DFT results

TiW2Te2Se4 (P3m1) was studied in r2SCAN+rVV10, where its DOS at the Fermi level (SOC included) equals 0.24 per eV per atom.
Within r2SCAN, cubic LiRhPtGa (F-43m) is found to have a DOS at the Fermi level (SOC included) of 0.27 per eV per atom.
rhombohedral Sc4Co2Pt (R-3m) was studied in r2SCAN, where its DOS at the Fermi level (SOC included) equals 0.56 per eV per atom and its cohesive energy per atom with spin-orbit coupling (SOC) equals 4.83 eV atom⁻¹.
monoclinic Pt7Sn3 (C2/m) was studied in r2SCAN, where its DOS at the Fermi level (SOC included) equals 0.26 per eV per atom.
YPtGa5 (P4/mmm) was studied in r2SCAN, where its DOS at the Fermi level (SOC included) equals 0.35 per eV per atom.
SrMgAu2Si2 (P-3m1) was studied in r2SCAN, where its DOS at the Fermi level (SOC included) equals 0.34 per eV per atom.
Within r2SCAN, tetragonal La2Ni3PtP4 (P-4m2) is found to have a DOS at the Fermi level (SOC included) of 0.39 per eV per atom and a cohesive energy per atom with spin-orbit coupling (SOC) of 5.08 eV atom⁻¹.
Within r2SCAN+rVV10, orthorhombic Sn2GeTe3 (Immm) is found to have a DOS at the Fermi level (SOC included) of 0.005 per eV per atom.
monoclinic WSe2 (tungsten diselenide) (C2/m) was studied in r2SCAN+rVV10, where its DOS at the Fermi level (SOC included) equals 0.13 per eV per atom.
trigonal HfZrCTe (P-3m1) was studied in r2SCAN, where its DOS at the Fermi level (SOC included) equals 0.20 per eV per atom.
Within r2SCAN, cubic HfCoPtZn (F-43m) is found to have a DOS at the Fermi level (SOC included) of 0.28 per eV per atom and a cohesive energy per atom with spin-orbit coupling (SOC) of 4.97 eV atom⁻¹.
Within r2SCAN, rhombohedral ordered Hf0.5Ti0.5As (R3m) is found to have a DOS at the Fermi level (SOC included) of 0.22 per eV per atom.
Zr4AlSnN2 (P-6m2) was studied in r2SCAN, where its DOS at the Fermi level (SOC included) equals 0.38 per eV per atom.
Within r2SCAN, tetragonal Cr2Pt9Ag (P4/mmm) is found to have a DOS at the Fermi level (SOC included) of 1.10 per eV per atom.
Y2HfRh3 (P-3m1) was studied in r2SCAN, where its DOS at the Fermi level (SOC included) equals 0.59 per eV per atom and its cohesive energy per atom with spin-orbit coupling (SOC) equals 5.85 eV atom⁻¹.
Pt12CuZn3 (P4/mmm) was studied in r2SCAN, where its DOS at the Fermi level (SOC included) equals 0.82 per eV per atom and its cohesive energy per atom with spin-orbit coupling (SOC) equals 4.67 eV atom⁻¹.